DFT results

| compound | space group | case | method | remark | result |
|---|---|---|---|---|---|
| Co2Ir | P3m1, trigonal | +0.5% uniaxial strain parallel to [1-100] | MACE-MPA-0 (machine-learned potential) | - | energy relative to the unstrained cell 0.384 meV/atom; uniaxial stress, positive in tension 1.973 GPa |
| ZrCo2Si2 | I4/mmm, tetragonal | -1.5% uniaxial strain parallel to [110] | SevenNet-0 (machine-learned potential) | - | energy relative to the unstrained cell 1.627 meV/atom; uniaxial stress, positive in tension -2.614 GPa |
| InAlB2N4 | Pm | +3% biaxial strain in the (010) plane, other dimensions held | PET-OMat-S (machine-learned potential) | - | energy relative to the unstrained cell 24.23 meV/atom; mean in-plane stress, positive in tension 11.47 GPa |
| magnesium oxide | - | (111) plane strained biaxially by +4.5%, remaining dimensions unchanged | rigid-ion Morse (force field) | - | energy relative to the unstrained cell 43.30 meV/atom; mean in-plane stress, positive in tension 14.54 GPa |
| Sn2Ge3Se5 | C2/m | +2% biaxial strain in the (001) plane, other dimensions held | PET-OMAD-S (machine-learned potential) | - | energy relative to the unstrained cell 8.289 meV/atom; mean in-plane stress, positive in tension 2.664 GPa |
| Pt2Ni3Cu5 | C2/m | +1.5% uniaxial strain along [100] | DFT-PBE | - | energy relative to the unstrained cell 1.761 meV/atom; uniaxial stress, positive in tension 2.965 GPa |
| In3Au | C2/m, monoclinic | (001) in-plane biaxial strain of -2.25% | PET-MAD-S 1.6 (machine-learned potential) | doubtful: it relaxed to a cell whose proportions differ from the given one's by over 8% | energy relative to the unstrained cell 2.066 meV/atom; mean in-plane stress, positive in tension -0.626 GPa |
| Ge3SiO8 | P2, monoclinic | (001) plane strained biaxially by +1%, remaining dimensions unchanged | DFT-r2SCAN | - | energy relative to the unstrained cell 3.038 meV/atom; mean in-plane stress, positive in tension 6.055 GPa |
| IrPt3Ni4Si8 | Pm | -0.8% uniaxial strain along [100] | SevenNet-0 (machine-learned potential) | - | energy relative to the unstrained cell 0.269 meV/atom; uniaxial stress, positive in tension -0.785 GPa |
| Al4TeSe2S | P3m1 | +2.25% shear strain between [1-100] and [0001] | PET-OMAD-S+D3(BJ) (machine-learned potential) | - | energy relative to the unstrained cell 0.353 meV/atom; shear stress 0.236 GPa |
| tungsten digermanide | I4/mmm, tetragonal | +1.5% uniaxial strain parallel to [001] | MACE-MPA-0 (machine-learned potential) | - | energy relative to the unstrained cell 3.077 meV/atom; uniaxial stress, positive in tension 4.100 GPa |
| Pd5B | I4/mmm, tetragonal | +2.4% uniaxial strain parallel to [110] | PET-OMAD-S (machine-learned potential) | - | energy relative to the unstrained cell 3.924 meV/atom; uniaxial stress, positive in tension 3.792 GPa |
| zinc-blende copper(I) bromide | - | +1.6% uniaxial strain parallel to [110] | DFT (LDA) | doubtful: the cell may not be fully relaxed | energy relative to the unstrained cell 0.576 meV/atom; uniaxial stress, positive in tension 0.362 GPa |
| In3GaSe2S2 | P3m1 | +3% biaxial strain in the (0001) plane | PBE+D3(BJ) | - | energy relative to the unstrained cell 11.29 meV/atom; mean in-plane stress, positive in tension 2.292 GPa |
| Al12Sb3PAs8 | Cm, monoclinic | (001) in-plane biaxial strain of +0.5% | DFT-PBE | - | energy relative to the unstrained cell 0.426 meV/atom; mean in-plane stress, positive in tension 0.575 GPa |
| ZnMg2O3 | C2/m, monoclinic | (010) in-plane biaxial strain of -2% | PET-OMAD-S (machine-learned potential) | - | energy relative to the unstrained cell 9.054 meV/atom; mean in-plane stress, positive in tension -7.710 GPa |